Simulation summary

Compound & System & Theory & Remark & Result \\
\hline
amorphous InGaZnO4 of low density (5.24 g/cm³) & O atom (neighbours Ga at 1.90 Å (which has 4 O), Ga at 1.95 Å (4 O), Zn at 2.11 Å (4 O), In at 2.27 Å (6 O)), defect-free, quenched sample 6 & r2SCAN & not checked against measurements; a learned potential made the glass & O 1s binding energy shift in the initial-state approximation, relative to the O mean in the pristine film 0.87 eV \\
amorphous oxide with a metal composition of In:Ga:Zn = 4:2:3 & O atom (bonded to 2 Ga and 1 Zn; to 1 In, 2 Ga and 1 Zn without the defect; 3.84 Å from the defect) at an O vacancy (charge +2; the missing O was bonded to 2 In, 1 Ga and 1 Zn; nearest metals Zn at 2.0 Å, In at 2.3 Å, In at 2.4 Å, Ga at 2.5 Å and Ga at 2.7 Å) & r2SCAN & not checked against measurements; a learned potential made the glass; without the cell's charged background, about 0.2 eV higher per unit of positive charge; with the core hole its sign may differ & O 1s binding energy shift in the initial-state approximation, relative to the O mean in the pristine film 0.43 eV; initial-state chemical shift of the O 1s XPS binding energy from the same atom's defect-free value 0.40 eV \\
amorphous In-Ga-Zn oxide (In:Ga:Zn = 2:1:2) & O atom (bonded to 3 In and 1 Zn; 3.97 Å from the defect) at interstitial H (charge -1; as a hydroxyl; nearest metals Ga at 2.4 Å, Zn at 2.4 Å, Zn at 2.6 Å, Zn at 2.7 Å and Zn at 2.9 Å) & r2SCAN & not checked against measurements; a learned potential made the glass; metals trap two of the electrons, and in HSE06 such forms are almost never as stable as charge +1; includes a lasting rearrangement of the glass; without the cell's charged background, about 0.2 eV higher per unit of positive charge; with the core hole its sign may differ & O 1s binding energy shift in the initial-state approximation, relative to the O mean in the pristine film 0.29 eV; initial-state chemical shift of the O 1s XPS binding energy from the same atom's defect-free value 0.09 eV \\